Calculated properties

cubic NaCl (110)/orthorhombic SnS (100) by r²SCAN+rVV10 with HSE06 band edges → valence band offset ΔEv (positive if lower in SnS) -2.76 eV, conduction band offset ΔEc (positive if lower in SnS) 2.70 eV
P63mc PbI2(0001) on Pnma SnSe(100) by r²SCAN+rVV10 with HSE06 band edges → valence band offset ΔEv (positive if lower in SnSe) -1.80 eV, conduction band offset ΔEc (positive if lower in SnSe) -0.583 eV
cubic RbCl (100)/zircon-type HfSiO4 (110) by r²SCAN+rVV10 with HSE06 band edges → valence band offset ΔEv (positive if lower in HfSiO4) 0.815 eV, conduction band offset ΔEc (positive if lower in HfSiO4) -0.183 eV
P63mc BeO(11-20) on I-42d CuPN2(101) by r²SCAN+rVV10 with HSE06 band edges → valence band offset ΔEv (positive if lower in CuPN2) -2.02 eV, conduction band offset ΔEc (positive if lower in CuPN2) 4.29 eV
antifluorite Na2Te (110)/cubic YN (100) by r²SCAN+rVV10 with HSE06 band edges → valence band offset ΔEv (positive if lower in YN) -0.632 eV, conduction band offset ΔEc (positive if lower in YN) 1.02 eV
trigonal SiO2 (01-11)/X1-La2SiO5 (010) by r²SCAN+rVV10 with HSE06 band edges → valence band offset ΔEv (positive if lower in La2SiO5) -0.922 eV, conduction band offset ΔEc (positive if lower in La2SiO5) 0.700 eV
tetragonal BiOCl (001)/tetragonal TeO2 (100) by r²SCAN+rVV10 with HSE06 band edges → valence band offset ΔEv (positive if lower in TeO2) -1.68 eV, conduction band offset ΔEc (positive if lower in TeO2) -2.44 eV
P-3m1 SrMg2N2(0001) on I41/a ZrGeO4(112) by r²SCAN+rVV10 with HSE06 band edges → valence band offset ΔEv (positive if lower in ZrGeO4) 2.52 eV, conduction band offset ΔEc (positive if lower in ZrGeO4) -0.352 eV
β-K2SO4 (100)/monoclinic NiPS3 (001) by r²SCAN+rVV10 with HSE06 band edges → valence band offset ΔEv (positive if lower in NiPS3) 0.140 eV, conduction band offset ΔEc (positive if lower in NiPS3) 4.73 eV
hexagonal MgTe (10-10)/monoclinic PbTi3O7 (101) by r²SCAN+rVV10 with HSE06 band edges → valence band offset ΔEv (positive if lower in PbTi3O7) 1.35 eV, conduction band offset ΔEc (positive if lower in PbTi3O7) 1.18 eV
monazite-type LaVO4 (010)/orthorhombic Sr2Sn (001) by r²SCAN+rVV10 with HSE06 band edges → valence band offset ΔEv (positive if lower in Sr2Sn) -4.55 eV, conduction band offset ΔEc (positive if lower in Sr2Sn) 0.0374 eV
zircon-type HfSiO4 (100)/hexagonal Ba4Ta2O9 (10-12) by r²SCAN+rVV10 with HSE06 band edges → valence band offset ΔEv (positive if lower in Ba4Ta2O9) -0.920 eV, conduction band offset ΔEc (positive if lower in Ba4Ta2O9) 0.770 eV
cubic CaF2 (110)/tetragonal HgCdTe2 (100) [zincblende (110)] by r²SCAN+rVV10 with HSE06 band edges → valence band offset ΔEv (positive if lower in HgCdTe2) -4.81 eV, conduction band offset ΔEc (positive if lower in HgCdTe2) 4.25 eV
SiO2 (001) (P41212)/orthorhombic ScAlO3 (100), fit 2 by r²SCAN+rVV10 with HSE06 band edges → valence band offset ΔEv (positive if lower in ScAlO3) -0.793 eV, conduction band offset ΔEc (positive if lower in ScAlO3) 0.227 eV
cubic ZnAl2O4 (110)/cubic CoAl2O4 (110) by r²SCAN+rVV10 with HSE06 band edges → valence band offset ΔEv (positive if lower in CoAl2O4) -1.29 eV, conduction band offset ΔEc (positive if lower in CoAl2O4) -0.342 eV
cubic CaF2 (110)/monoclinic AlNbO4 (20-1) by r²SCAN+rVV10 with HSE06 band edges → valence band offset ΔEv (positive if lower in AlNbO4) -3.31 eV, conduction band offset ΔEc (positive if lower in AlNbO4) 1.07 eV
cubic CaF2 (111)/rhombohedral RbDyO2 (0001), fit 2 by r²SCAN+rVV10 with HSE06 band edges (remark: 4f levels left out) → valence band offset ΔEv (positive if lower in RbDyO2) -6.96 eV, conduction band offset ΔEc (positive if lower in RbDyO2) -2.50 eV
monoclinic Al2O3 (100)/tetragonal HfO2 (001) by r²SCAN+rVV10 with HSE06 band edges → valence band offset ΔEv (positive if lower in HfO2) 1.15 eV, conduction band offset ΔEc (positive if lower in HfO2) 1.49 eV
trigonal SnSe2 (0001)/rock-salt CdO (100) by r²SCAN+rVV10 with HSE06 band edges → valence band offset ΔEv (positive if lower in CdO) -0.318 eV, conduction band offset ΔEc (positive if lower in CdO) 0.0722 eV
cubic BAs (110)/orthorhombic Si2CN4 (100) by r²SCAN+rVV10 with HSE06 band edges → valence band offset ΔEv (positive if lower in Si2CN4) 2.48 eV, conduction band offset ΔEc (positive if lower in Si2CN4) -1.53 eV
hexagonal GaN (10-10)/zircon-type TaBO4 (110) by r²SCAN+rVV10 with HSE06 band edges → valence band offset ΔEv (positive if lower in TaBO4) 2.88 eV, conduction band offset ΔEc (positive if lower in TaBO4) 0.787 eV
Fm-3m BaS(100) on P-3m1 CaMg2As2(0001) by r²SCAN+rVV10 with HSE06 band edges → valence band offset ΔEv (positive if lower in CaMg2As2) -1.73 eV, conduction band offset ΔEc (positive if lower in CaMg2As2) -0.512 eV
cubic CaS (100)/hexagonal BN (0001) by r²SCAN+rVV10 with HSE06 band edges → valence band offset ΔEv (positive if lower in BN) 1.45 eV, conduction band offset ΔEc (positive if lower in BN) -0.670 eV
monoclinic ZrO2 (110)/triclinic HfZrO4 (110) [baddeleyite (110)] by r²SCAN+rVV10 with HSE06 band edges → valence band offset ΔEv (positive if lower in HfZrO4) -0.00845 eV, conduction band offset ΔEc (positive if lower in HfZrO4) -0.175 eV